First-principles data

When TiO2(101) (I41/amd) on orthorhombic K2SO4(010) is calculated with r2SCAN+rVV10 with HSE06 band edges, the valence-band offset (TiO2 minus K2SO4) is 0.501 eV and the conduction-band offset (TiO2 minus K2SO4) is -3.49 eV.

When tetragonal Rb2HgO2(001) with a cubic Ag(100) overlayer, lattice match 2 is calculated with r2SCAN+rVV10, the minimum atom–atom distance between film and substrate is 3.40 Å and the interface dipole potential is 1.47 eV.

When rhombohedral Sr3P2O8(0001) on cubic Si(100) is calculated with r2SCAN+rVV10 with HSE06 band edges, the valence-band offset (Sr3P2O8 minus Si) is -3.23 eV and the conduction-band offset (Sr3P2O8 minus Si) is 3.19 eV.

When Rh(111) on LiTaO3(10−10) (lithium niobate structure) is calculated with r2SCAN+rVV10, the interfacial spacing d is 2.05 Å.

When cubic ZnS(110) on cubic CdSe(110) is calculated with r2SCAN+rVV10 with HSE06 band edges, the valence-band offset (ZnS minus CdSe) is -0.537 eV and the conduction-band offset (ZnS minus CdSe) is 1.48 eV.

We ran a dielectric-dependent hybrid + SOC on β-In0.25Ga1.75O3/β-Ga2O3 on β-Al1.5In0.5O3(001) (remark: this method failed a lab check: barrier for holes) and found that its valence-band offset (β-In0.25Ga1.75O3 minus β-Ga2O3) is 0.0107 eV.

We ran r2SCAN+rVV10 with HSE06 band edges on Pt(111) on La2O3(0001) (A-type sesquioxide structure) and found that its electron Schottky barrier is 3.32 eV.

We ran r2SCAN+rVV10 on tetragonal BaTiO3(210) with a monoclinic BaO2H2(10-1) overlayer and found that its ideal work of separation (W_sep) is 1.38 J/m2, its minimum atom–atom distance between film and substrate is 1.95 Å and its interface dipole potential is -1.27 eV.

We ran r2SCAN+rVV10 on cubic BN(110) with a rhombohedral PdCoO2(01-12) overlayer and found that its minimum atom–atom distance between film and substrate is 1.48 Å and its interface dipole potential is -0.649 eV.

When cubic PrN(100) with a rhombohedral RbTmS2(10-11) overlayer is calculated with r2SCAN+rVV10, the ideal work of separation (W_sep) is 0.323 J/m2, the minimum atom–atom distance between film and substrate is 3.04 Å and the interface dipole potential is -1.12 eV.

When monoclinic LuNbO4(110) with an orthorhombic Ge2ON2(100) overlayer is calculated with r2SCAN+rVV10, the ideal work of separation (W_sep) is 2.07 J/m2, the minimum atom–atom distance between film and substrate is 1.76 Å and the interface dipole potential is 4.08 eV.

We ran r2SCAN+rVV10 on hexagonal Y5Si3(0001) with a hexagonal Zr(0001) overlayer and found that its ideal work of separation (W_sep) is 2.91 J/m2, its minimum atom–atom distance between film and substrate is 2.83 Å and its Φ(Zr) − Φ(Y5Si3) is 0.713 eV.

When cubic SrS(100) on tetragonal Rb2HgO2(001) is calculated with r2SCAN+rVV10 with HSE06 band edges, the valence-band offset (SrS minus Rb2HgO2) is 1.64 eV and the conduction-band offset (SrS minus Rb2HgO2) is 1.66 eV.

We ran r2SCAN+rVV10 on I41/a SrMoO4(112) on R-3m RbTmO2(10-14) and found that its ideal work of separation (W_sep) is 0.865 J/m2, its minimum atom–atom distance between film and substrate is 2.50 Å and its interface dipole potential is 2.06 eV.

We ran r2SCAN+rVV10 with HSE06 band edges on a tetragonal ZrH2(112) contact on orthorhombic GeAsSe(001), lattice match 2 (remark: this method failed a lab check: a barrier's change between two metals on one substrate) and found that its electron Schottky barrier is 1.22 eV and its hole Schottky barrier is 1.05 eV.

We ran r2SCAN+rVV10 with HSE06 band edges on rhombohedral RbLaS2(0001) on trigonal HfS2(0001) and found that its valence-band offset (RbLaS2 minus HfS2) is 1.26 eV and its conduction-band offset (RbLaS2 minus HfS2) is 2.84 eV.